DFT results

- one Sr atom on free-standing pristine monolayer InSe: HSE06+rVV10 on r2SCAN+rVV10 geometries (remark: the same calculation in r2SCAN+rVV10 missed its lab check; may not be converged; a lower state that displaces an atom of the sheet isn't counted) binding energy at the most stable site, relative to the free atom (positive = bound) 1.25 eV
- reaction acac* → CH3C(CH)O* + CH3CO* on Ir(111), acac: acetylacetonate: RPBE//rev-vdW-DF2 (remark: not checked against measurements) reaction energy relative to isolated adsorbed species, without coadsorbate interactions -0.94 eV
- 4H-SiC, P-on-C substitution next to a F-on-C substitution, global-minimum configuration found for each charge state: r2SCAN meta-GGA (remark: not checked against measurements) relaxation volume ΔV_rel of the +1 charge state, Fermi energy at the valence band edge 17.1 Å³, relaxation volume of the defect with charge +1, electron chemical potential at the CBM 17.5 Å³, gradient of formation energy against tensile biaxial strain, (001) plane, charge +1, p-type limit (EF at VBM) -259 meV/%, strain derivative of the defect formation energy for uniaxial stress along [100] (tensile strain positive), charge state +1, EF at the VBM, minimum over defect orientations -180 meV/%, upper limit over orientations of the formation energy vs. tensile strain slope, uniaxial stress along [100], charge +1, Fermi energy at the valence band edge 15 meV/%
- atomistic model 2 of SiO2 on the (110) surface of silicon, Si atom (bonded to 3 Si at 2.30 to 2.36 Å; 0.0 Å from the defect's centre; 1.8 Å into the Si from the interface) at a Si dangling bond (backed by three Si, a centre of the Pb family) (charge -1; 1.8 Å into the Si from the interface) in a stack: HSE06 ΔSCF (remark: atoms' shifts narrowly missed their lab check; one small model of the interface; the frozen core made Si's shifts 12% too large in test molecules) ΔEB(Si 2p) relative to the same atom in the defect-free system -1.47 eV
- NiSi(010) (clean surface, Pnma indexing, b = shortest axis), surface Si atom (bonded to 4 Ni and Si, and to Ti of the adsorbate; 0.2 Å above the adsorbate-free surface's top heavy atom) beside intact adsorbed TiCl4, adsorbed at a surface density of 0.89 × 10¹⁴ per cm²: r2SCAN ΔSCF on r2SCAN+rVV10 geometries (remark: its lab check passed, but had no case like this; the thin slab distorts; the surface is metastable, as it has a lower form; may be in another magnetic state; at best metastable, as a reacted form is lower) binding energy Eb of the silicon 2p3/2 level with respect to the Fermi energy after calibration to one experimental line 98.53 eV, Si 2p3/2 relative binding energy (substrate line set to zero) -1.03 eV, Si 2p3/2 BE shift from the substrate line (initial-state part only) -0.73 eV, relaxation contribution to the Si 2p3/2 chemical shift with respect to the substrate peak -0.30 eV
- gas-phase reaction Ni(allyl)2 → Ni(allyl) + allyl: a collision-limit estimate on CCSD(T)//PBE0-D3(BJ) (remark: not checked against measurements; a large T1 diagnostic; the program warned about an electronic state) log10(k∞,max/s⁻¹) at 200 °C -21.4, log10(k∞,max/s⁻¹) at 300 °C -14.1, log10(k∞,max/s⁻¹) at 400 °C -9.0
- diamond (C), lattice vacancy next to substitutional O, charge 0, spin 1, about C3v symmetry, nucleus: C with 3 C at 1.49 to 1.50 Å, with the most spin, mean of 3 alike: HSE06 hybrid DFT A_iso(¹³C) 135 MHz, ¹³C anisotropic hyperfine parameter b (A∥ = a + 2b) 27.8 MHz, net unpaired spin inside the atomic Voronoi polyhedron 0.523 electrons, integrated s spin density inside the atomic PAW sphere 0.046 electrons, l = 1 component of the spin population in the atom's PAW sphere 0.307 electrons
- substitutional fluorine impurity (F_O) in an amorphous oxide of In and Zn in the atomic ratio 1:1, oxygen site, original nearest neighbors: Zn 1.95 Å, In 2.05 Å, In 2.11 Å: HISS (remark: a learned potential made the glass; not checked against measurements; one site in one model) incorporation energy of ½F2 into the O vacancy (initial charge 0, final charge +1, Fermi energy at the CBM, negative if exothermic) -4.52 eV, incorporation energy of ½F2 into the O vacancy (initial charge +2, final charge +1, Fermi energy at the CBM, negative if exothermic) -5.09 eV
- transition structure for gas-phase silyl-group transfer between Ga(CH3)3 and SiH4 to form Ga(SiH3)(CH3)2 and CH4, on the singlet surface: ωB97X-D3(BJ) incipient H–C bond distance 1.54 Å, H–C Mayer bond order (forming bond) 0.32
- formation of C2H4* and H* from adsorbed C2H5 on (010)-oriented ScSi with Sc/Si surface termination (Miller indices for c < a < b): harmonic transition-state theory on optB88-vdW//rev-vdW-DF2 (remark: the same calculation in rev-vdW-DF2 missed its lab check on barriers) log10(kf/s⁻¹) at 200 °C 5.4, log10(kf/s⁻¹) at 300 °C 6.9, log10(kf/s⁻¹) at 400 °C 7.9, 300 °C reverse rate constant per site at unit coverages, log10(k/s⁻¹) 8.4
- Ni2Si (Pnma), randomly placed Si vacancies, 3.1 per 100 lattice sites, or 9% of the Si sites, atoms at rest, averaged over directions: r2SCAN + Kubo-Greenwood on PBEsol geometries (remark: not checked against measurements; the extrapolation to zero broadening is over 20% unsure) residual electrical resistivity 61.4 μΩ-cm, residual resistivity per unit defect concentration 20 μΩ cm per % of sites
- Ti(OH)3 + F channel of gas-phase TiF(OH)3 dissociation: r2SCAN-D4//ωB97X-D3(BJ) (remark: not checked against measurements) BDE at 0 K 6.06 eV